DFT results

BaZrO₃ in R-3c, (10-10) slab, 3.4 Å thick film by DFT-r2SCAN => electron affinity (EA) 1.5 eV
In₅GeSeS₃ in Cm by PET-OMat-S (machine-learned potential) => Hill-averaged shear modulus GH 21.51 GPa, isotropic Young's modulus in the Voigt–Reuss–Hill (VRH) scheme 54.56 GPa, Γ-point frequency of the computational cell's topmost phonon branch 200.4 cm^-1, Hill-averaged Poisson ratio 0.268, vL (polycrystal) 3.441 km/s, S-wave velocity of the polycrystalline material 1.937 km/s